crystal; system; functional; remark; log₁₀(k_−1/s⁻¹), reverse step, per site with θ = 1 for each reacting adsorbate, T = 300 °C
SiHCH₃* dissociation to SiCH₃* + H* at the (0001) surface of ruthenium; -; harmonic transition-state theory on RPBE//rev-vdW-DF2; -; 11.1
reaction Cu(P(CH3)3)(acac)* + H* → Cu(P(CH3)3)* + Hacac* on Al-terminated θ-CuAl2(001); Hacac: acetylacetone (enol), acac: acetylacetonate; harmonic transition-state theory on RPBE//rev-vdW-DF2; "the barrier may be far too high, as the path may not begin at the reactant's lowest pose; probably too high; only an estimate, as no saddle converged"; 3.5
the reaction Al(CH3CH(CH2)CH3)(Cp)* → Al(Cp)* + CH3CH(CH2)CH3* on Al/Co-terminated CoAl(110); -; harmonic transition-state theory on optB88-vdW//rev-vdW-DF2; "the same calculation in rev-vdW-DF2 missed its lab check on barriers; a much lower path may exist"; 2.5
reaction Co(acac)2* + H* → Co(acac)* + Hacac* on Co/Si-terminated CoSi(100); Hacac: acetylacetone (enol), acac: acetylacetonate; harmonic transition-state theory on r2SCAN+rVV10//rev-vdW-DF2; "the same calculation in rev-vdW-DF2 missed its lab check on barriers; the energy of spin polarization is rev-vdW-DF2's; DFT didn't follow the whole path; the slab's lower magnetic state isn't used"; 0.8